Task: estimate the DFT (r2SCAN) result for MgZnSc4O8 (space group F-43m).
Answer: atomic volume 12 Å³ per atom

Q: What does DFT-PBEsol give for SrInAl2As (space group P3m1)?
A: The atomic volume is 25 Å³ per atom.

Q: What does r2SCAN+rVV10 give for hexagonal BN (-1% uniaxial strain along [1-100])?
A: The effective mass of electrons is 0.54 mₑ.

Task: estimate the DFT-PBEsol result for Li2CdSnGe2 (space group R3m).
Answer: atomic volume 21 Å³ per atom